| Compound | Symmetry | Theory | Remark | Result |
|---|---|---|---|---|
| LiBS3 | Pnma, #62 | G0W0 with the Bethe-Salpeter equation (from r2SCAN) | - | lowest direct excitonic transition energy from G₀W₀ and the Bethe–Salpeter equation 2.71 eV; calculated electron–hole binding energy counted in the optical gap E_opt 0.47 eV |
| RbAuS2 | P4/mbm, #127 | G0W0 with the Bethe-Salpeter equation (from r2SCAN) | - | lowest direct excitonic transition energy from G₀W₀ and the Bethe–Salpeter equation 2.16 eV; calculated electron–hole binding energy counted in the optical gap E_opt 0.74 eV |
| Y3GaO6 | Cmc21, #36 | G0W0 with the Bethe-Salpeter equation (from r2SCAN) | - | lowest direct excitonic transition energy from G₀W₀ and the Bethe–Salpeter equation 5.84 eV; calculated electron–hole binding energy counted in the optical gap E_opt 0.38 eV |
| pyrite-type ZnSe2 | - | G0W0 with the Wannier-Mott model (from r2SCAN) | with the binding by the Wannier-Mott model | lowest direct excitonic transition energy from G₀W₀ and the Bethe–Salpeter equation 2.02 eV |
| TlZnAsO4 | P21, #4 | G0W0 with the Bethe-Salpeter equation (from r2SCAN) | - | lowest direct excitonic transition energy from G₀W₀ and the Bethe–Salpeter equation 5.20 eV; calculated electron–hole binding energy counted in the optical gap E_opt 0.64 eV |
| Cs4HfO4 | P21/c, #14 | G0W0 with the Bethe-Salpeter equation (from r2SCAN) | - | lowest direct excitonic transition energy from G₀W₀ and the Bethe–Salpeter equation 4.42 eV; calculated electron–hole binding energy counted in the optical gap E_opt 0.62 eV |
| monoclinic ScOF | P21/c, #14 | G0W0 with the Bethe-Salpeter equation (from r2SCAN) | - | lowest direct excitonic transition energy from G₀W₀ and the Bethe–Salpeter equation 6.21 eV; calculated electron–hole binding energy counted in the optical gap E_opt 1.37 eV |
| Bi3SbO7 | P-1, #2 | G0W0 with the Bethe-Salpeter equation (from r2SCAN) | - | lowest direct excitonic transition energy from G₀W₀ and the Bethe–Salpeter equation 3.63 eV; calculated electron–hole binding energy counted in the optical gap E_opt 0.32 eV |